DFT results

Al2Mg3O6 (C2/m, monoclinic) by r2SCAN => D_calc 3.65 g/cm³, decomposition energy ΔE_d (compound minus competing phases) 104 meV atom⁻¹, atomization energy per atom 5.72 eV/atom
F5Hg2OTa (P1, triclinic) by r²SCAN+D4 => D_calc 7.50 g/cm³, decomposition energy ΔE_d (compound minus competing phases) -29 meV atom⁻¹
CaV2O6 (C2/m) by r²SCAN+rVV10 => D_calc 3.27 g/cm³, atomization energy per atom 6.08 eV/atom
In2SSe2 (R3m, rhombohedral) by rev-vdW-DF2 => D_calc 5.28 g/cm³
GaTeI (P3m1) by r²SCAN+rVV10 => D_calc 5.16 g/cm³, decomposition energy ΔE_d (compound minus competing phases) 19 meV atom⁻¹, atomization energy per atom 2.80 eV/atom [observed: GaTeI (phase not stated): density 4.75 g/cm³]
I3P (R3, rhombohedral) by r²SCAN+rVV10 => D_calc 4.32 g/cm³, decomposition energy ΔE_d (compound minus competing phases) 9 meV atom⁻¹, atomization energy per atom 2.03 eV/atom [observed: I3P (hexagonal, P63): density 4.18 g/cm³ (X-ray density)]
AgBiCdSe3 (C2/m, monoclinic) by r²SCAN+rVV10 => D_calc 7.74 g/cm³, decomposition energy ΔE_d (compound minus competing phases) 19 meV atom⁻¹, atomization energy per atom 2.97 eV/atom
Ge3Li2NaNi (Cmcm, orthorhombic) by r²SCAN+rVV10 => D_calc 3.98 g/cm³, decomposition energy ΔE_d (compound minus competing phases) 62 meV atom⁻¹, atomization energy per atom 3.31 eV/atom, density of states at the Fermi energy 0.24 per eV per atom
BaHfPdS3 (Cmcm, orthorhombic) by r2SCAN => D_calc 6.67 g/cm³, decomposition energy ΔE_d (compound minus competing phases) 95 meV atom⁻¹, atomization energy per atom 5.25 eV/atom
SbSi (P4/nmm, tetragonal) by PBEsol => D_calc 5.81 g/cm³, density of states at the Fermi energy 0.49 per eV per atom
Au3BiHg2 (R3m, rhombohedral) by r2SCAN => D_calc 15.42 g/cm³, atomization energy per atom 2.17 eV/atom, density of states at the Fermi energy 0.34 per eV per atom
delafossite CuScO2 (R-3m) by r²SCAN+rVV10 => D_calc 4.63 g/cm³, decomposition energy ΔE_d (compound minus competing phases) 25 meV atom⁻¹, atomization energy per atom 6.13 eV/atom
SrH (P4/nmm) by vdW-DF3-opt2 => D_calc 2.84 g/cm³, decomposition energy ΔE_d (compound minus competing phases) 37 meV atom⁻¹, density of states at the Fermi energy 0.51 per eV per atom
LiS2Sb (P2/c, monoclinic) by r2SCAN => D_calc 3.61 g/cm³, atomization energy per atom 3.24 eV/atom
CuMnNaS2 (P3m1, trigonal) by r²SCAN+rVV10 => D_calc 3.82 g/cm³, decomposition energy ΔE_d (compound minus competing phases) 10 meV atom⁻¹, atomization energy per atom 3.93 eV/atom
AsK3Sb2Sn3 (Cmc2_1, orthorhombic) by r²SCAN+rVV10 => D_calc 4.27 g/cm³, decomposition energy ΔE_d (compound minus competing phases) 3 meV atom⁻¹, atomization energy per atom 2.88 eV/atom
CaCs2HfO4 (P2_1/m, monoclinic) by r2SCAN => D_calc 5.25 g/cm³, decomposition energy ΔE_d (compound minus competing phases) 59 meV atom⁻¹, atomization energy per atom 5.41 eV/atom
BaZnV2O7 (P21/c) by r²SCAN+rVV10 => D_calc 4.54 g/cm³, decomposition energy ΔE_d (compound minus competing phases) -5 meV atom⁻¹, atomization energy per atom 5.75 eV/atom
ErMg3 (Pm-3m, cubic) by PBEsol => D_calc 4.10 g/cm³, density of states at the Fermi energy 0.88 per eV per atom
CMo2Si3Ti3 (P6_3/mcm, hexagonal) by r2SCAN => D_calc 5.88 g/cm³, decomposition energy ΔE_d (compound minus competing phases) -30 meV atom⁻¹, atomization energy per atom 5.98 eV/atom, density of states at the Fermi energy 0.50 per eV per atom
CdSb2O6 (P-31m) by PBE => D_calc 6.21 g/cm³, decomposition energy ΔE_d (compound minus competing phases) -68 meV atom⁻¹, atomization energy per atom 4.09 eV/atom
GeNaS4Sm (P2_1, monoclinic) by r2SCAN => D_calc 3.56 g/cm³, decomposition energy ΔE_d (compound minus competing phases) 3 meV atom⁻¹
tetragonal C2Y (I4/mmm, tetragonal) by r²SCAN+rVV10 => D_calc 4.53 g/cm³, decomposition energy ΔE_d (compound minus competing phases) 49 meV atom⁻¹, atomization energy per atom 6.97 eV/atom, density of states at the Fermi energy 0.24 per eV per atom [observed: density 4.53 g/cm³ (tetragonal), cohesive energy 6.81 eV per atom (tetragonal, atomization energy from thermochemical data at 298 K)]
Li5Na3O8Si2 (Cc, monoclinic) by r2SCAN => D_calc 2.50 g/cm³, decomposition energy ΔE_d (compound minus competing phases) 22 meV atom⁻¹, atomization energy per atom 4.85 eV/atom
Au3Ti (Pmmn, orthorhombic) by r2SCAN => D_calc 15.66 g/cm³, decomposition energy ΔE_d (compound minus competing phases) 16 meV atom⁻¹, atomization energy per atom 4.06 eV/atom, density of states at the Fermi energy 0.33 per eV per atom
ScZr2O5Br (Pmn21) by r²SCAN+D4 => D_calc 5.03 g/cm³, decomposition energy ΔE_d (compound minus competing phases) 27 meV atom⁻¹
InNbRh2 (Fm-3m, cubic) by r2SCAN => D_calc 10.56 g/cm³, decomposition energy ΔE_d (compound minus competing phases) 80 meV atom⁻¹, atomization energy per atom 5.37 eV/atom, density of states at the Fermi energy 0.92 per eV per atom
BClSe3Tl4 (R3m, rhombohedral) by r2SCAN => D_calc 6.67 g/cm³, atomization energy per atom 3.14 eV/atom
Br4LiSc (P2/c, monoclinic) by rev-vdW-DF2 => D_calc 3.89 g/cm³, decomposition energy ΔE_d (compound minus competing phases) 30 meV atom⁻¹
H2NaPd2 (I4/mmm, tetragonal) by r2SCAN => D_calc 7.23 g/cm³, decomposition energy ΔE_d (compound minus competing phases) 73 meV atom⁻¹, atomization energy per atom 2.95 eV/atom, density of states at the Fermi energy 0.17 per eV per atom
Li2P2Ru (P4/mbm, tetragonal) by r2SCAN => D_calc 4.25 g/cm³, decomposition energy ΔE_d (compound minus competing phases) 47 meV atom⁻¹, atomization energy per atom 3.96 eV/atom, density of states at the Fermi energy 0.20 per eV per atom
Cu2NaS2 (Pnnm, orthorhombic) by rev-vdW-DF2 => D_calc 3.90 g/cm³, decomposition energy ΔE_d (compound minus competing phases) 46 meV atom⁻¹, density of states at the Fermi energy 0.47 per eV per atom